Simulation summary

Crystal	Symmetry	Case	Method	Remark	Relative energy E_rel (reference: Cc ordering) [meV/atom]
InCuSeS	#9	P1 order with 67% unlike pairs	PBEsol	-	-0.006
Hg3SeTe2	Cm	Cm order	HSE06	doubtful: it includes the strain energy of another functional's geometry	1.852